[DFT (r2SCAN)] Ca4La in R-3m: ΔHf = 0.04 eV per atom
[DFT (LDA)] W3ReSe4Te4 in Imm2 (remark: doubtful: it includes the strain energy of another functional's geometry): ΔHf = -0.22 eV per atom
[PET-MAD-S 1.6 (machine-learned potential)] CaRh2Al2 in P4/mbm: ΔHf = -0.85 eV per atom
[DFT (PBEsol)] Li3OsO4 in C2/m (remark: not the ground state): ΔHf = -1.64 eV per atom
[MACE-MPA-0 (machine-learned potential)] ordered Sr0.5Ca0.5NbO3 in I-42m: ΔHf = -2.89 eV per atom
[r2SCAN+SOC] TiRh2 in Cmmm (remark: doubtful: it includes the strain energy of another functional's geometry): ΔHf = -0.76 eV per atom
[MS1] MgRuIrGe in F-43m (remark: doubtful: it includes the strain energy of another functional's geometry): ΔHf = -0.35 eV per atom
[DFT (r2SCAN)] MgAlGaHfO6 in R3: ΔHf = -3.09 eV per atom
[r2SCAN-L] ZrPt4Au4 in I4/mmm (remark: doubtful: it includes the strain energy of another functional's geometry): ΔHf = -0.32 eV per atom
[DFT (PBEsol)] InAl2C in P63/mmc: ΔHf = 0.00 eV per atom
[r2SCAN+SOC] ordered Hg0.25Zn0.75Se in P3m1 (remark: doubtful: it includes the strain energy of another functional's geometry): ΔHf = -0.68 eV per atom
[DFT (PBEsol)] ordered Mg0.5Hg0.5Te in Pmn21: ΔHf = -0.47 eV per atom